Calculated properties

Crystal  Space group  System  Functional  Remark  Result
amorphous In2O3  -  O atom (bonded to 4 In at 2.14 to 2.38 Å), melt-quench model no. 6, without defects  r²SCAN with semicore states  such values missed their lab check; a learned potential made the glass; the sign means little, as η is near 1  electric quadrupole coupling constant C_Q of the O-17 nucleus 3.07 MHz
the reaction CH2CHCCH* → CH2CHCC* + H* on Al-terminated Ni2Al3(10-11)  -  -  r²SCAN+rVV10//rev-vdW-DF2  the same calculation in rev-vdW-DF2 missed its lab check  energy barrier for the surface reaction from the adsorbed initial state 1.61 eV; energy of the activated complex relative to the reactant in the gas phase -2.32 eV
niobium trialuminide (NbAl3)  #139  Ru_Nb defect  optB86b-vdW on r²SCAN geometries  not checked against measurements  solution energy of Ru relative to bulk Ru and bulk Nb 0.62 eV
the gas-phase ion-pair formation e⁻ + SnMe(NMe2)3 → SnMe(NMe2)2⁻ + NMe2⁺ (rearranged) + e⁻  -  -  B2GP-PLYP-D3(BJ)//ωB97X-D3(BJ)  not checked against measurements  minimum energy thermochemically required for the reaction at 0 K 6.34 eV
RuTi  #221  Mn diffusing by the vacancy mechanism, Ti-site substitutional–vacancy pair, vacancy also on the Ti site  PBEsol on r²SCAN geometries  not checked against measurements; an upper bound; a lower path may be missing; activation energies built on it missed their lab check  barrier to long-range 3D migration 2.65 eV; maximum saddle-point energy of the dopant-moving jumps, with the lowest dopant–vacancy pair as zero 2.48 eV
zinc-blende indium(III) phosphide  #216  P_In–Mg_In pair, charge -1, atom: P with 3 In at 2.52 to 2.53 Å, 2.3 Å from the defect  r²SCAN ΔSCF  such values missed their lab check, which had only other elements; one k-point can split like atoms by about 0.3 eV  change in phosphorus 2p binding energy from its perfect-crystal value -0.84 eV; initial-state term of ΔEB(P 2p) (defective minus perfect crystal) -0.83 eV; ΔEB(P 2p) due to final-state effects (vs. the pristine host) -0.01 eV
near-interface V_O, SiO2 on the polar faces of GaN  -  1.1 Å into the amorphous SiO2 from interface 2, the N face, (000-1), of GaN against SiO2, total charge 0, reaction: Si-Si + a free H atom → Si• + H-Si, or a bridge of H  LC-ωPBE + transition-state theory with a kT/h prefactor  one path at one site in one model; not checked against measurements  log10(kf/s⁻¹) with zero-point energy correction at 125 °C -1.4; log10(kf/s⁻¹) with zero-point energy correction at 400 °C 4.7; log10 of the ZPE-corrected reverse rate constant in s⁻¹ at 125 °C -11.4; log10 of the ZPE-corrected reverse rate constant in s⁻¹ at 400 °C -1.2
reaction [Y(SO4)(H2O)7]⁺(aq) ⇌ [Y(SO4)(OH)(H2O)6](aq) + H⁺(aq)  -  ligand, in any protonation state: sulfate  PBE0-D3(BJ)/SMD//B3LYP-D4 with no outer waters and a literature proton hydration energy  the same calculation in ωB97M-V/SMD missed its lab check; the method's mean absolute error on like measurements is 4.1 log units  pK_a at 25 °C 10.8
clean Si0.5Ge0.5(100) p(2×2) with asymmetric dimers  -  etch step CH3F(g) → CH3 (on 1 Ge) + F (on 1 Si) (CH3F breaking its C-F bond), cell area 1.22 nm²  transition-state theory on r²SCAN+rVV10  not checked against measurements; one random arrangement of the alloy  log₁₀ of the barrier-crossing rate (s⁻¹ per free site) from the gas phase at 250 °C and 1 Torr 4.4; log₁₀ of the barrier-crossing rate (s⁻¹ per free site) from the gas phase at 600 °C and 1 Torr 3.8; log10 of the rate constant in s⁻¹ for passage from the adsorbed state through the TS at 25 °C 9.8; log10 of the rate constant in s⁻¹ for passage from the adsorbed state through the TS at 250 °C 10.9; log10 of the rate constant in s⁻¹ for passage from the adsorbed state through the TS at 600 °C 11.6
reaction NiCp(NO)* → Ni(cyclo[CCHCHCHCH])(NO)* + H* on Ni/Si-terminated NiSi(111) precovered with 2.6 N(CH3)2 per nm²  -  supercell area of 1.16 nm²  harmonic transition-state theory on optB88-vdW//rev-vdW-DF2  the same calculation in rev-vdW-DF2 missed its lab check on clean surfaces' barriers; the layer rearranges into a higher form than its reference, and a lower one may exist; an adsorbed state may be short-lived; a lower path may have been missed; may be too fast, as any rise to the separated fragments isn't counted  base-10 logarithm of the forward reaction rate constant in s⁻¹ at 200 °C -3.0; base-10 logarithm of the forward reaction rate constant in s⁻¹ at 300 °C -0.1; base-10 logarithm of the forward reaction rate constant in s⁻¹ at 400 °C 1.9
one Cu adatom on the Al(111) surface biaxially compressed by 1.5%  -  -  transition-state theory on r²SCAN+rVV10  not checked against measurements; only a scale, as the barrier is under 3 kT  rate constant k_hop(25 °C) per path, easiest direction 4.1e+11 s⁻¹; rate constant k_hop(100 °C) per path, easiest direction 5.8e+11 s⁻¹; rate constant k_hop(250 °C) per path, easiest direction 8.6e+11 s⁻¹; rate constant k_hop(400 °C) per path, easiest direction 1.1e+12 s⁻¹
beryllium at the Σ9 (114)[1-10] symmetric tilt grain boundary in bcc molybdenum  -  most open Mo substitutional site, solute coverage 1/0.84 nm⁻²  DFT (r2SCAN)  this method missed its lab check  solute binding energy relative to a substitutional site in bulk Mo, negative if bound 0.23 eV
free-standing ZrO2 slab (parent phase: antipolar orthorhombic Pbca, orientation: (001), cation layers: 6)  -  indexed on a 10.1 × 5.3 × 5.1 Å cell, bare, doped with 2 N for O and 1 O vacancy per 53 Å² cell, dopants in the outermost cation layer  one-shot HSE06 on r²SCAN+rVV10 orbitals and geometries  not checked against measurements; includes a lasting rearrangement of the host  solution energy with NH3 consumed and H2O released 2.302 eV per N
molybdenum monocarbide (MoC)  #187  F diffusing interstitially, migration through the C site with F kicking out its occupant, in the [001] direction of maximum diffusivity  RPBE + harmonic transition-state theory on rescaled r²SCAN geometries and vibrations  not checked against measurements; most of the impurity would be trapped at vacancies, so a measured diffusivity would be lower  log10 of the diffusion coefficient in m²/s at 100 °C -39.1; log10 of the diffusion coefficient in m²/s at 400 °C -24.6; log10 of the diffusion coefficient in m²/s at 800 °C -17.9; apparent activation energy of the diffusion coefficient at 400 °C 2.41 eV; log₁₀[D₀/(m² s⁻¹)] at 400 °C -6.5
Al-Sb bond breaking by acid hydrolysis (H3O⁺, aqueous) in the AlCl2(H2O)-SbH2 cluster model of AlSb  -  cluster + 3 explicit waters, 1 mol dm⁻³ etchant, competing non-lowest path, hydrolytic cleavage  ωB97M-V/C-PCM//B3LYP-D4  this method missed its lab check; the metal has fewer neighbors than in many solids, so may react far more easily than its film; the metal may hold too few waters; ωB97M-V's barriers on metals are below measured ones  Gibbs energy of activation at 25 °C taken as the largest increase from the reactants or any preceding minimum 49.2 kJ/mol
Si2N2O  Cmc21  Ni on Si's site, charge +1, spin 5/2, about C1 symmetry, nucleus: Si with 1 O at 1.61 Å and 3 N at 1.71 to 1.76 Å, 3.12 Å from the atom with the most spin  hybrid DFT (HSE06)  -  Voronoi atomic spin population ρ 0.006 electrons; integrated s spin density inside the atomic PAW sphere -0.002 electrons; l = 1 component of the spin population in the atom's PAW sphere -0.005 electrons; d contribution to the site's PAW-sphere spin magnetisation 0.006 electrons
the aqueous oxidation of the Si-B bond of SiH2(OH)-BH3⁻ (a cluster model of boron-doped silicon) by H2O2 with HF  -  3 further explicit waters, etchant at 1 mol/L, its parts already together, one-step oxidation  DLPNO-CCSD(T)/CBS//B3LYP-D4 plus ωB97M-V/SMD solvation  this method missed its lab check; another of the molecules may react from a side branch more easily; B3LYP-D4 and ωB97M-V disagree, so the saddle may be misplaced  Gibbs energy of activation at 25 °C taken as the largest increase from the reactants or any preceding minimum 110.4 kJ/mol; log10 of the reaction rate per bond in 1/s from the Eyring equation at 25 °C with the preassociated etchant complex at 1 M -6.6
ferroelectric Pca2_1 Hf0.5Zr0.5O2(001) film sandwiched between O-terminated IrO2(100) electrodes under short-circuit conditions  -  8 cation planes thick, ordered alloy, rutile IrO2 strained to fit the film, abrupt single-domain model, polarization counted from cubic fluorite, with 1/2 O added for each outermost cation at its top interface, polarized toward the top interface, reached by spontaneous reversal from the opposite polarity, planes counted from the interface that the polarization points away from  r²SCAN+rVV10  not checked against measurements  average Bader charge of the cations in cation plane 1 2.65 e; average Bader charge of the cations in cation plane 2 2.67 e; average Bader charge of the cations in cation plane 3 2.67 e; average Bader charge of the cations in cation plane 4 2.67 e; average Bader charge of the cations in cation plane 5 2.67 e; average Bader charge of the cations in cation plane 6 2.67 e
MgZnSe2  #115  Pb_Mg defect, ordered phase of the alloy  G0W0@r²SCAN + r²SCAN+rVV10 relaxation energies  spin-orbit coupling matters here, and is left out; the host's gap may be too narrow; not converged with the cell's size; not checked against measurements  trap level Et − Ev (2+/+) 0.86 eV; trap level Et − Ev (+/0) 1.47 eV
P21/c Hf0.5Zr0.5O2 with 6.25% of the cations replaced by Mg, charge-balanced by O vacancies at 3.12% site concentration  -  in-plane lattice fixed to the polar phase's (111) plane at -2% biaxial strain, most stable orientation of this phase, one Hf15Zr15Mg2O62 special quasirandom structure  r²SCAN+rVV10  the monoclinic phase is strongly distorted  O effective coordination number 3.3; mean O bond length 2.120 angstrom
FE ZrO2(111) (Pca2_1) between (111)-oriented palladium plates with no voltage across them  -  6 cation monolayers, single-domain state, abrupt contacts to face-centred cubic Pd strained onto the film, P defined relative to centrosymmetric cubic fluorite  PBEsol with a finer k-mesh on r²SCAN+rVV10 geometries  the same calculation in HSE06 missed its lab check  electron barrier height for polarization directed away from the interface 1.89 eV; electron SBH at the interface on the head side of the polarization vector 1.75 eV; hole injection barrier at the electrode from which the polarization points away 1.93 eV; hole injection barrier at the electrode to which the polarization points 2.07 eV
diamond (carbon)  -  N_i defect, M_tot = 0 μ_B at q = +1, M_tot = 1 μ_B at q = 0  DFT (r2SCAN)  this method missed its lab check  trap level Et − Ev (+/0) 0.24 eV; trap depth Ec − Et (+/0) 4.12 eV
t-phase (P42/nmc) ZrO2 with La dopants on 6.25% of cation sites and both compensating (1.56%) and uncompensated (3.12%) vacancies on the O sublattice  -  stress-free, Zr30La2O61 SQS supercell, one configuration  r²SCAN+rVV10  -  mean O bond length 2.159 angstrom
gas-phase reaction MoH2Cp2 + Si(NH2)(OSiH3)3 → MoH(NHSi(OSiH3)3)Cp2 + H2  -  second reactant: a molecular model of an amino group on oxide; surface modeled: silicon oxynitride  PBE0-D3(BJ)//ωB97X-D3(BJ)  not checked against measurements  298 K reaction enthalpy 25.0 kJ/mol
amorphous InGaZnO4 with 6.9 OH per nm²  -  band of the O-H stretch of OH bonded to Ga (one mode per cell) at the reacting site after the step O-Si(SiCl3)Cl2* + H2O → O-Si(SiCl3)Cl(OH)* + HCl (earlier: Si2Cl6 binds at O-H and loses Cl as HCl; SiCl3 = trichlorosilyl), 1.2 nm² cell  r²SCAN+rVV10  not checked against measurements; one small patch, and a learned potential made the glass; the product may have lower forms  IR intensity per cell with the field normal to the surface 5.8 km/mol
amorphous indium-zinc oxide (1:2 In:Zn)  -  In atom (bonded to 5 O and 1 H; to 5 O without the defect; 2.24 Å from the defect) at interstitial H (charge -1; as H on metal; nearest metals In at 1.9 Å, Zn at 2.0 Å, In at 2.2 Å, In at 3.2 Å and In at 3.2 Å)  DFT (r2SCAN)  such values missed their lab check, which had only other elements; a learned potential made the glass; usually not the lowest form at this charge  ¹¹⁵In quadrupolar coupling constant C_Q -230 MHz; EFG tensor asymmetry 0.81
a regular Si-Si bond with added 2 F near the interface of Si4O5N2 on Si(001)  -  0.1 Å into the amorphous Si4O5N2 from interface 2  DFT (r2SCAN)  one site in one model; a lower state of another sort isn't counted; not checked against measurements  passivation energy relative to F2 molecules (negative if exothermic) with the Fermi level at Si midgap -7.25 eV; passivation reaction energy (negative if exothermic) from 2 HF, releasing H2 (Fermi level at mid-gap of Si) -1.61 eV
Ge(111), with one H on each top Ge atom  -  etch step (*Ge)GeF3 + HF(g) + H2O(g) → *GeH + GeF4(g) + H2O(g) (HF breaking the last Ge-Ge back bond, with H2O as the proton's relay; once the site has reacted with 2 HF), 1.25 nm² cell  transition-state theory on RPBE//r²SCAN+rVV10  r2SCAN+rVV10 missed its lab check on barriers; a barrierless path may exist; a lower path may exist; other bonds change too  log10 of the rate constant in s⁻¹ for passage from the adsorbed state through the TS at 25 °C -25.0; log10 of the rate constant in s⁻¹ for passage from the adsorbed state through the TS at 250 °C -9.3
non-crystalline In–Ga–Zn oxide with [In]:[Ga]:[Zn] = 1:3:2  -  Ga atom (bonded to 4 O; 3.25 Å from the defect) (the 3rd highest in shift of 3 such) at interstitial H (charge -1; as a hydroxyl; nearest metals Ga at 2.4 Å, Zn at 2.4 Å, In at 2.7 Å, Ga at 3.0 Å and Ga at 3.0 Å)  DFT (r2SCAN)  not checked against measurements; a learned potential made the glass; metals trap two of the electrons, and in HSE06 such forms are almost never as stable as charge +1; without the cell's charged background, about 0.2 eV higher per unit of positive charge; with the core hole its sign may differ  Ga 1s XPS binding energy shift (initial-state approximation) referenced to the mean of all Ga sites in the defect-free film -0.05 eV; Ga 1s binding energy shift in the initial-state approximation, relative to the same atom without the defect -0.19 eV
initially bare Au(100), after adsorbing 3.0 Cl per nm²  -  reaction 1/2 Cl2(g) → Cl(surface), 1.34 nm² cell  r²SCAN+rVV10  this method missed its lab check  mean energy of reaction for building up this coverage from zero -1.60 eV; mean reaction energy between 0.7 nm⁻² and this coverage -1.61 eV
P at the Ta-terminated Cu(111)/B1-TaN(111) coincidence interface  -  one impurity atom per 0.72 nm², near-coincidence match of 13:9 surface cells, in-plane rotation 13.9°, misfit accommodated by straining TaN -2.3% and -2.3%  DFT (r2SCAN)  not checked against measurements; an idealized interface, with no sites tried inside the TaN; the partner has distorted  ΔE_seg for the most stable segregation site, bulk Cu substitutional reference (negative = attractive) -1.15 eV
perovskite phase of LaLuO3  -  (111)-oriented film under 0% biaxial strain, Pnma phase  r²SCAN+rVV10  not checked against measurements; 4f levels left out  normalized projection of the VBM onto O atoms 0.88; normalized projection of the VBM onto Lu atoms 0.07; normalized projection of the VBM onto La atoms 0.05; proportion of the conduction band edge derived from lanthanum states 0.69; proportion of the conduction band edge derived from lutetium states 0.28